We ran HSE06 on interstitial Rh in beta-Si3N4 (P63/m) (charge -2, spin 1/2, about C3h symmetry, nucleus: N with 3 Si at 1.71 to 1.77 Å, 2.96 Å from the atom with the most spin, mean of 6 alike) (remark: this charge is never the stable one) and found that its isotropic part of the nitrogen-14 hyperfine tensor is 11.9 MHz, its ¹⁴N anisotropic hyperfine constant b (A∥ = a + 2b) is 1.50 MHz, its ¹⁴N quadrupole coupling constant e²qQ/h is -2.22 MHz, its asymmetry of the EFG tensor is 0.05, its ∫(ρ↑ − ρ↓) dV over the atom's Voronoi cell is 0.039 electrons and its s-orbital spin population in the atom's PAW sphere is 0.004 electrons. When an O atom (in CO; bonded to C) of reacted Co(CO)3(NO) (split into C2CoNO3 (on Ir) and CO (on Ir)) on clean Ir(111) surface (adsorbate coverage of 0.98 per nm²) is calculated with r²SCAN ΔSCF on r²SCAN+rVV10 geometries (remark: its lab check passed, but had no case like this; other products may be lower), the binding energy of the O 1s photoemission line (zero at the Fermi level, calibrated using one measured line) is 532.09 eV. We ran HSE06 on r²SCAN geometries on an O atom (bonded to 1 Ga and 3 Zn; 3.47 Å from the defect) at an O vacancy (charge +2; the missing O was bonded to 1 Ga and 3 Zn; nearest metals Zn at 2.1 Å, Ga at 2.3 Å, Zn at 2.5 Å, Zn at 2.7 Å and Zn at 2.9 Å) in amorphous Ga-Zn oxide (Ga:Zn = 1:2) (remark: such values missed their lab check; a learned potential made the glass; includes a lasting rearrangement of the glass) and found that its C_Q(¹⁷O) is 3.30 MHz. When Ir diffusion by exchange with a vacancy in trigonal Ta<sub>2</sub>C (P-3m1, #164) (occupying the Ta lattice site, associated with a missing Ta atom) is calculated with optB86b-vdW on r²SCAN geometries (remark: not checked against measurements; activation energies built on it missed their lab check), the migration barrier within the (001) plane is 2.68 eV, the upper bound on the 3D migration barrier is 3.41 eV and the highest transition-state energy among the impurity hops, referenced to the ground-state impurity–vacancy complex is 2.58 eV. We ran HSE06 on an O vacancy with added H near the interface of amorphous HfO2 on amorphous SiO2 (5.5 Å into the amorphous HfO2 from interface 1) (remark: one site in one model; the passivant doesn't stay bonded at the defect; this method missed its lab check) and found that its +3/+1 CTL referenced to the VBM of amorphous HfO<sub>2</sub> is 2.94 eV. We ran r²SCAN+rVV10 on the etch step (*O)3SiCl + Cl2(g) → (*O)2SiCl2 + *OCl (Cl2 breaking the Si-O back bond) on (101) surface of α-cristobalite SiO<sub>2</sub> with 4.9 chlorine atoms per square nanometer (A<sub>cell</sub> = 1.63 nm²) (remark: charges from the smooth valence density) and found that its total Bader charge of the gas-derived atoms at the transition state is -0.41 e and its overall Bader (AIM) charge on the atoms of gas-phase origin with the products adsorbed on the surface is -0.53 e. When the band of the Si-H stretch of SiH bonded to three Si (4 modes per cell) beside the reacting site before the step GeCl4(g) → GeCl3* + Cl* (at two bonded surface atoms (bare Si and bare Si)) on otherwise hydrogen-terminated Si(110) surface (1.3 nm² per periodic cell) is calculated with PBEsol, the average length of the bonds undergoing the stretching vibration is 1.509 Å. When one H2O molecule in Na<sub>2</sub>Si<sub>2</sub>O<sub>5</sub> glass (at one cell's bottleneck, in a ring of 1 Na, 5 Si and 6 O atoms, centred 2.21 Å from the nearest atom of the undisturbed glass, closest contact H to O 1.58 Å, at the transition state) is calculated with r²SCAN+rVV10 (remark: a learned potential made the glass; for the intact gas, which may also react with the glass; a lower path may be missing), the ω<sub>harm</sub> of the guest (7th highest mode, fixed host) is 390 1/cm and the ω<sub>harm</sub> of the guest (8th highest mode, fixed host) is 310 1/cm. We ran ωB97M-V//r²SCAN+rVV10 on the reaction Sc* + 3 F* + PMe3(g) → Sc vacancy + ScF3(PMe3)(g) at a top Sc atom (originally bonded to 6 F) on ScF<sub>3</sub> (100) facet at its site of sixfold coordination (1.62 nm² slab cell) (remark: not checked against measurements; includes a rearrangement of the surface; the vacancy's form may be peculiar to r2SCAN+rVV10) and found that its ΔE<sub>overall</sub> per atom removed is 3.30 eV. When a Zn atom (bonded to 4 O; 3.89 Å from the defect) at interstitial H (charge -1; as a hydroxyl; nearest metals Ga at 2.3 Å, Zn at 2.4 Å, Zn at 2.6 Å, Zn at 2.7 Å and Zn at 2.9 Å) in amorphous GaZnO_x (Ga/Zn = 1/1) is calculated with r2SCAN (remark: not checked against measurements; a learned potential made the glass; metals trap two of the electrons; without the cell's charged background, about 0.2 eV higher per unit of positive charge; with the core hole its sign may differ), the initial-state contribution to the Zn 1s binding energy shift from the average over Zn atoms in the defect-free film is -0.05 eV and the initial-state contribution to the Zn 1s binding energy shift, referenced to the same atom with no defect present is 0.07 eV. We ran r2SCAN on an In atom (bonded to 5 O and 1 H; to 6 O without the defect; 1.90 Å from the defect) at interstitial H (charge -1; as H on metal; nearest metals Zn at 1.7 Å, In at 1.9 Å, In at 2.3 Å, In at 3.1 Å and In at 3.4 Å) in amorphous InZnO_x (In/Zn = 5/1) (remark: such values missed their lab check, which had only other elements; a learned potential made the glass; usually not the lowest form at this charge) and found that its ¹¹⁵In C_Q is 258 MHz and its asymmetry η<sub>Q</sub> of the quadrupole coupling tensor is 0.56. When an adsorbed Au atom on free-standing monolayer 2H-WSe<sub>2</sub> under 2% biaxial compressive strain is calculated with HSE06 (remark: such sites, shapes and spins missed their lab check), the h_Au above the outer atomic plane (q = 0) is 2.38 Å, the Bader charge on Au (q = 0) is -0.11 e, the total magnetic moment (spin only) in charge state -1 is 0.0 μB, the Au–Se bond length to the nearest neighbor (q = -1) is 2.98 Å, the h_Au above the outer atomic plane (q = -1) is 2.36 Å and the Bader charge on Au (q = -1) is -0.45 e. We ran harmonic transition-state theory on RPBE//rev-vdW-DF2 on the reaction CH2CCHCCH* → CH2CCHCC* + H* on Sc/Si-terminated ScSi(010) (axes c < a < b) and found that its log10 k<sub>fwd</sub> (s⁻¹) at 200 °C is -0.8, its log10 k<sub>fwd</sub> (s⁻¹) at 300 °C is 1.8, its log10 k<sub>fwd</sub> (s⁻¹) at 400 °C is 3.6, its log10 of the site-normalized backward rate constant in s⁻¹ at unit coverages, 300 °C is 4.0 and its log10 of the reaction probability per incident gas molecule at 300 °C is 0.0. We ran r2SCAN on interstitial Te in zinc-blende CdTe (F-43m) (net spin 0 μB at charge +2 and 1 μB at charge +1) (remark: the same atoms are lower as another defect; one vibration describes it poorly; one charge would lose its carrier to a band; such barriers missed their lab check, and real ones can be far lower) and found that its hole capture barrier E<sub>b</sub> (classical, CCD, initial charge state q = +1) is 0.39 eV. When the etch step *Ga + *NH + HF(g) + H2O(g) → *Ga-F + *NH-H + H2O(g) (HF splitting its H-F bond over Ga and NH, with H2O as the proton's relay) on GaN(10-10) with each topmost Ga capped by one OH and each topmost N by one H (A<sub>cell</sub> = 0.99 nm²) is calculated with r²SCAN+rVV10 (remark: other bonds change too), the ΔZPE of reaction (isolated reactants to isolated products) is 0.11 eV. We ran harmonic transition-state theory on rev-vdW-DF2 on the reaction Rh(C2H4)2(Cp)* → Rh(C2H4)2* + (Cp)* on Rh(211) precovered with 1.7 (Cp) per nm² (slab cell with a surface area of 1.78 nm²) (remark: this method missed its lab check on clean surfaces' barriers; the layer rearranges into a higher form than its reference, and a lower one may exist; an adsorbate's ring lies on the surface, and has nearly left its metal; an adsorbed state may be short-lived; the saddle has no imaginary mode on a rigid slab; the search may have missed a lower arrangement of the layer; the saddle is mainly another motion than the bond's breaking; may be too fast, as any rise to the separated fragments isn't counted) and found that its log10 k<sub>fwd</sub> (s⁻¹) at 200 °C is 10.2, its log10 k<sub>fwd</sub> (s⁻¹) at 300 °C is 10.7 and its log10 k<sub>fwd</sub> (s⁻¹) at 400 °C is 11.0. When a Zn atom (bonded to 4 O; 3.32 Å from the defect) at an O vacancy holding one H (charge +1; as H on metal; the missing O was bonded to 2 Ga and 1 Zn; nearest metals Ga at 1.9 Å, Ga at 2.0 Å, Zn at 2.6 Å, Zn at 3.0 Å and Zn at 3.4 Å) in amorphous GaZnO_x (Ga/Zn = 1/5) is calculated with HSE06 on r²SCAN geometries (remark: such values missed their lab check; a learned potential made the glass), the ⁶⁷Zn NMR quadrupolar coupling parameter C_Q is 25.9 MHz. When a Zn atom (bonded to 4 O at 1.91 to 1.97 Å) in amorphous oxide with a metal composition of In:Ga:Zn = 1:2:1 (quenched structure 6, no defects) is calculated with HSE06 on r²SCAN geometries (remark: such values missed their lab check; a learned potential made the glass; the sign means little, as η is near 1), the ⁶⁷Zn NMR quadrupolar coupling parameter C_Q is 15.6 MHz. When single-layer HfSe<sub>2</sub> stacked on polar single-layer Ga<sub>2</sub>Se<sub>3</sub> with the α-In<sub>2</sub>Se<sub>3</sub> structure (1×1 stacked on 1×1, lattice mismatch accommodated by straining the polar layer, when its dipole moment, initially directed away from HfSe<sub>2</sub>, is reversed) is calculated with rev-vdW-DF2 (remark: not checked against measurements; rough, as the gap is nearly or fully closed), the change in the electrostatic potential step ΔV (vacuum above minus vacuum below) is 1.931 V. When polar orthorhombic (Pca21) Hf<sub>0.5</sub>Zr<sub>0.5</sub>O<sub>2</sub> with Sr on 3.12% of the cation sites and Ta on 6.25% of the cation sites (unstressed, a single quasi-random Zr<sub>15</sub>Hf<sub>14</sub>Ta<sub>2</sub>SrO<sub>64</sub> supercell, uniform P reversal in which polar and spacer layers trade places) is calculated with PBEsol (remark: the same calculation in r2SCAN+rVV10 missed its lab check; real films switch at far lower fields), the theoretical intrinsic coercivity from the steepest slope of the polarization-reversal path, forward is 12.9 MV/cm and the intrinsic E<sub>c</sub> from the steepest slope of the path (backward) is 12.5 MV/cm. When V_O + N near the interface of amorphous SiO<sub>2</sub> on beta-Ga<sub>2</sub>O<sub>3</sub>(-201) (1.0 Å into β-Ga<sub>2</sub>O<sub>3</sub> from interface 1) is calculated with TASK (remark: one site in one model; a metastable level in HSE06; includes a wider rearrangement of the stack; the same calculation in HSE06 missed its lab check), the ε(+2/+1) above the β-Ga<sub>2</sub>O<sub>3</sub> valence band maximum is 1.06 eV and the ε(+1/0) above the β-Ga<sub>2</sub>O<sub>3</sub> valence band maximum is 0.03 eV. We ran ωB97M-V/C-PCM//B3LYP-D4 on the breaking of the Sc-O bond by aqueous F⁻ in scandium silicate modeled as the cluster Sc(OH)<sub>2</sub>(H<sub>2</sub>O)-OSi(OH)<sub>3</sub> (3 additional explicit water molecules, 1 M etchant, pathway in which the metal first binds the incoming group) (remark: this method missed its lab check; the change with temperature is unreliable; the metal has fewer neighbors than in many solids, so may react far more easily than its film; the metal may hold too few waters; ωB97M-V's barriers on metals are below measured ones; forms with a further bridge, which can be much lower, were left out) and found that its log10 of the Eyring rate constant per bond (s⁻¹) at 80 °C and 1 M etchant is 5.8. We ran RPBE on AlSb (F-43m) (in shear on (111) along [1-10], other stresses relaxed) and found that its Cauchy shear stress τ under 1.4% shear deformation is 0.34 GPa, its Cauchy shear stress τ under 3.5% shear deformation is 0.84 GPa, its Cauchy shear stress τ under 7% shear deformation is 1.64 GPa, its Cauchy shear stress τ under 10.5% shear deformation is 2.40 GPa, its Cauchy shear stress τ under 14% shear deformation is 3.07 GPa and its Cauchy shear stress τ under 17.5% shear deformation is 3.64 GPa. We ran r2SCAN on GaN (P63mc) with Ti on 2.78% of the Ga sites (1.2×10²¹ cm⁻³) (periodic array of neutral dopants, at the undoped r2SCAN lattice, site symmetry m, no spin-orbit coupling) (remark: not checked against measurements; another form is close in energy, and other methods may prefer it; dopant states pin the Fermi level, so the carrier count is an estimate) and found that its electron Fermi energy (E<sub>F</sub> − E<sub>c</sub>) from the unperturbed host band structure at the same carrier concentration is 0.536 eV and its N(E<sub>F</sub>) of the undoped host with rigid bands filled to the same electron concentration is 6.7e+20 per eV per cm³.